r2SCAN run on In3O5 (P2_1/c) finished: crystallographic density D_x = 6.40 g/cc, decomposition energy ΔE_d (compound minus competing phases) = 97 meV atom⁻¹, atomisation energy per atom = 4.32 eV/atom